DFT results

Calculations on the aqueous conversion of [Sc(C3H2O4)(H2O)4]⁺ (octahedral, singlet, ligand bound by 2 carboxyl O) to [Sc(C3H2O4)(H2O)6]⁺ (square antiprismatic, singlet, ligand bound by 2 carboxyl O) (balanced by liquid water; ligand, in any protonation state: malonate) with r²SCAN-D4/SMD//B3LYP-D4 with no outer waters (remark: not checked against measurements) yield a standard Gibbs energy difference (products − reactants) at 25 °C of 19.6 kJ/mol.
Calculations on the aqueous conversion of [Hf(C2H4NO2)(OH)4]⁻ (distorted octahedral, singlet, ligand bound by 1 amine N and 1 carboxyl O) to [Hf(C2H4NO2)(OH)4(H2O)]⁻ (octahedral, singlet, ligand bound by 1 carboxyl O) (balanced by liquid water; ligand, in any protonation state: glycinate) with LC-ωPBE-D3(BJ)/SMD//B3LYP-D4 with no outer waters (remark: not checked against measurements) yield a standard Gibbs energy difference (products − reactants) at 25 °C of 30.1 kJ/mol.
Calculations on the aqueous conversion of [In(C5H7NO4)(H2O)3]⁺ (distorted octahedral, singlet, ligand bound by 1 amine N and 2 carboxyl O) to [In(C5H7NO4)(H2O)4]⁺ (pentagonal bipyramidal, singlet, ligand bound by 1 amine N and 2 carboxyl O) (balanced by liquid water; ligand, in any protonation state: L-glutamate) with ωB97M-V/SMD//B3LYP-D4 with no outer waters (remark: not checked against measurements) yield a standard Gibbs energy difference (products − reactants) at 25 °C of 22.7 kJ/mol.
With r²SCAN-D4/SMD//B3LYP-D4 with no outer waters, we obtain for the aqueous conversion of [Hf(C5H7O2)(OH)3(H2O)] (distorted octahedral, singlet, ligand bound by 2 carbonyl O) to [Hf(C5H7O2)(OH)3] (trigonal bipyramidal, singlet, ligand bound by 2 carbonyl O) (balanced by liquid water; ligand, in any protonation state: acetylacetonate) (remark: not checked against measurements) a standard Gibbs energy difference (products − reactants) at 25 °C of 21.4 kJ/mol.